First-principles data

Calculations on bis(cyclopentadienyl)ruthenium adsorbed on a full inhibitor layer of (dimethylamino)trimethylsilane (bound by SiMe3(NMe2) + H* → SiC3H9* + C2H7N; 0.7 per nm²) on methylated amorphous SiO2 (a model of SiOCH), with 2.8 Si-CH3 and 1.4 OH per nm² (1.45 nm² cell) with transition-state theory on r2SCAN+rVV10 (remark: not checked against measurements; one patch of a glass that a learned potential made; the slab may have a lower form; with estimated vibrations) yield an Arrhenius E_des for intact molecular desorption at 250 °C of 0.50 eV, a log10 of the attempt frequency for molecular desorption in s⁻¹ at 250 °C of 16.3, a log10 of the molecular desorption rate constant in s⁻¹ at 150 °C of 10.3, a log10 of the molecular desorption rate constant in s⁻¹ at 250 °C of 11.5 and a log10 of the molecular desorption rate constant in s⁻¹ at 350 °C of 12.2.